compound	symmetry	functional	wavenumber of the most intense infrared band [1/cm]	integrated IR intensity (strongest peak) [km/mol]	IR intensity summed over all modes [km/mol]	maximum polar-mode LO frequency ωLO [1/cm]
MgSc2SnO6	R3	DFT-r2SCAN	443	2255	9088	718
barium indium oxide (Ba₂In₂O₅)	Pmm2	DFT-r2SCAN	276	1206	5971	713
alpha-PbO2-type germanium(IV) oxide	-	DFT-r2SCAN	356	533	2529	807
La₂NTeF	I4̄m2	DFT-r2SCAN	284	2624	4969	524
HgCdS₂	I4̄2d	r2SCAN+rVV10 and r2SCAN	205	869	1369	294
K5Te3	I4/m	r2SCAN+rVV10 and r2SCAN	94	148	641	159
Ba₃Sr₃As₄P₂	P6̄2m	r2SCAN+rVV10 and r2SCAN	195	840	2479	224
chromic arsenate (CrAsO₄)	Imma	r2SCAN+U and HSE06	894	759	4380	998
C₁₄H₁₀MnN₆Ni	C2/m	r2SCAN+rVV10 and HSE06	2175	416	2434	3194
Cu2CdSiTeSe3	Cm	DFT-r2SCAN	393	342	1398	405
BaLaGa₃O₇	Cmm2	DFT-r2SCAN	516	885	7317	824
lanthanum tantalum oxynitride (LaTaON₂)	P2₁/c	DFT-r2SCAN	77	2378	14214	940